Computed values

Within revPBE+D3(BJ), a freestanding sheet of Bi5SbSeTe8 (in-plane ε_xx = ε_yy = -2%) is found to have a direction-averaged hole mass m_h (harmonic mean) of 0.632 m0.

InGaAl2O6 (space group No. 146) (biaxially strained by -2.4% in the (10-10) plane) was studied in LDA (remark: doubtful), where its direction-averaged hole mass m_h (harmonic mean) equals 1.643 m0.

HfGeO4 (space group Cmmm) (+1% biaxial strain in the (001) plane) was studied in LAK, where its direction-averaged hole mass m_h (harmonic mean) equals 1.737 m0, its elastic strain energy equals 1.993 meV atom⁻¹ and its ⟨σ_∥⟩ (tension positive) equals 3.950 GPa.

Rb3Au3Sb2 (space group R-3m) (-0.75% uniaxial strain along [0001]) was studied in PBE, where its direction-averaged hole mass m_h (harmonic mean) equals 0.484 m0, its elastic strain energy equals 0.177 meV atom⁻¹ and its uniaxial stress (+ tensile, − compressive) equals -0.210 GPa.